First-principles data

crystal; system; method; shortest Al-Ru contact [Å]; Bader partial charge on the Al solute [e]; normal expansion relative to the clean grain boundary [Å]
Al guest atoms at the symmetric (10-12)[1-210] tilt boundary of hcp Ru; replacing Ru, 2.92 solute atoms per nm²; r2SCAN; 2.53; 2.15; -0.04